Simulation summary

| Formula | System | Theory | Remark | Anharmonic wavenumber (Morse estimate) [cm-1] |
|---|---|---|---|---|
| hydroxylated α-cristobalite SiO2(101) (single silanols, 4.9 OH/nm²) | band of the O-H stretch of weakly hydrogen-bonded OH bonded to Si (one mode per cell) at the reacting site before the step O-H* + GaMe3 → O-GaMe2* + CH4, A_cell = 1.6 nm² | r2SCAN+rVV10 | such values missed their lab check in r2SCAN+rVV10; rough for a hydrogen-bonded group | 3500 |